- Pca2₁ Hf0.5Zr0.5O2 with 6.25% Ti on the cation sites, εxx = εyy = -2% referred to the polar phase's (111) plane, this phase's own lowest-energy orientation, one SQS realization, Hf15Zr15Ti2O64: r2SCAN+rVV10 (remark: not checked against measurements) film energy relative to the polar orthorhombic phase (Pca2_1) film -0.4 meV per formula unit
- Cr migration along the Σ9 (221)[1-10] symmetrical tilt grain boundary in fcc Au: PBEsol (remark: the same calculation in r2SCAN missed its lab check) migration barrier of the Cr_Au–V_Au complex in the [1-10] direction 0.58 eV, migration barrier of the Cr_Au–V_Au complex in the [11-4] direction 0.58 eV